First-principles data

AgSbF6 [Ia-3]
functional: r2SCAN
B0: 36 GPa

La3NSe2 [C2/c]
functional: r2SCAN+rVV10
selenium 4p occupation number per atom: 4.4
EF-referenced center of mass of the occupied Se 4p partial DOS: -4.12 eV

Rb2SiAs2 [Ibam]
functional: r2SCAN+rVV10
EFG tensor eigenvalue Vzz for Rb: 4.28 ×10²¹ V/m²
asymmetry parameter of the electric field gradient at Rb: 0.76
Rb quadrupolar coupling constant CQ (absolute value): 13.8 MHz
highest Rb NQR frequency: 7.55 MHz
EFG tensor eigenvalue Vzz for Si: 0.33 ×10²¹ V/m²
asymmetry parameter of the electric field gradient at Si: 0.28

MgAu2Sn [Cmcm]
functional: r2SCAN
atomic volume: 19.7 Å3/atom

La2Pd4AuGa3 [P-4m2]
functional: r2SCAN
ΔHf: -0.81 eV per atom

CaPbO3 [Pnma]
functional: r2SCAN
ΔHf: -1.95 eV per atom

Sc4NTe3 [Cmmm]
functional: r2SCAN
N(EF): 0.59 per eV per atom

C10H10N4O6 [Fdd2]
functional: r2SCAN+rVV10
conduction-band density-of-states effective mass: 5.7 mₑ
300 K effective density of conduction-band states NC: 3.5e+20 cm^-3
E_CB2 − E_CB1: 0.00 eV
hole density-of-states effective mass: 23 mₑ
NV (300 K): 2.8e+21 cm^-3
splitting of the top two valence bands: 0.00 eV